Calculated properties

the reaction Mo(C6H6)2* → Mo(C6H6)* + C6H6* on Mo(110) precovered with 11.4 O per nm², 1.75 nm² cell by harmonic transition-state theory on r2SCAN+rVV10//rev-vdW-DF2 (remark: the same calculation in rev-vdW-DF2 missed its lab check on clean surfaces' barriers; the layer has a lower arrangement that the search missed; the path may rise further; only an estimate, as no saddle converged) → log10(s_r) at 300 °C, with s_r the reactive sticking coefficient without blocking by the layer 0.0
alpha-quartz silicon dioxide (P3_221), C atom occupying an O lattice site neighboring Li in an interstitial position, charge 0, spin 1/2, about C1 symmetry, nucleus: Si with 3 O at 1.61 to 1.63 Å and 1 C at 1.83 Å, 1.83 Å from the atom with the most spin by PBEsol on HSE06 geometries (remark: the isotropic part lacks core polarization) → isotropic part of the ²⁹Si hyperfine tensor 38.2 MHz, anisotropic part b of the silicon-29 hyperfine interaction (where A∥ = a + 2b) -1.42 MHz
bare monoclinic HfO2(-111), ordered monolayer of the carboxylic acid C7H5F9O2 (R-COOH → RCOO* + H*, R = 1H,1H,2H,2H-perfluorohexyl, H* on a surface anion), 2.29 molecules per nm², 1 per cell by rev-vdW-DF2 (remark: this kind of calculation missed its lab check; such changes were mostly too negative) → coating-induced work function change Δφ from the vacuum level shift under flat-band conditions -0.39 eV
amorphous In-Ga mixed oxide with a molar In-to-Ga ratio of 1:5, Ga atom (bonded to 4 O; 3.53 Å from the defect) at interstitial H (charge -1; as H on metal; nearest metals In at 1.8 Å, Ga at 2.5 Å, Ga at 2.7 Å, Ga at 2.9 Å and Ga at 3.0 Å) by DFT-r2SCAN (remark: such values missed their lab check; a learned potential made the glass; usually not the lowest form at this charge) → ⁷¹Ga QCC (C_Q) 12.9 MHz, quadrupolar asymmetry parameter η_Q 0.24
HfO2:Y,H (P21/c monoclinic) with 6.25% cation-site Y and 3.12% anion-site H, unstressed, disorder represented by a single Hf30Y2O62H2 quasirandom cell by DFT-PBEsol (remark: not checked against measurements) → orientationally averaged ε_∞ 4.91
aqueous oxidation of the SiH(OH)-Si back bond at an edge site of an H-capped Si10 cluster modelling silicon (100), by H2O2 with F⁻, 3 extra waters included explicitly, relative to the preassociated etchant at 1 M, multistep oxidation path by PBE0-D3(BJ)/SMD//B3LYP-D4 (remark: this method missed its lab check) → maximum Gibbs energy rise from the reactants or any minimum to a later transition state at 25 °C 61.7 kJ/mol, common logarithm of the transition-state theory (TST) rate per bond per second with 1 molar pre-associated etchant at 25 °C 2.0
hydrolysis of the Ge-Ge bond in GeH2(GeH3)-GeH3 (a cluster model of germanium) in aqueous solution, direct reaction in pure water with 6 more waters included explicitly, no intermediate adduct by ωB97M-V/SMD//B3LYP-D4 (remark: this method missed its lab check) → relative electronic energy of the pre-reactive complex (separated reactants set to zero) -29.2 kJ/mol, E_el(INT, bond broken, new group on the center) − E_el(separated reactants) 115.2 kJ/mol, electronic energy of the second transition state (hydrogen transfer) with respect to the isolated reactants 116.7 kJ/mol, electronic energy change from the isolated reactants to the product complex 0.6 kJ/mol
the reaction SiBrI3* → SiI3* + Br* on Si-terminated ZrSi2(021) (axes c < a < b) by optB88-vdW//rev-vdW-DF2 (remark: not checked against measurements; an adsorbed state has a lower form, perhaps behind a barrier) → Δ_rE for separately adsorbed species -1.62 eV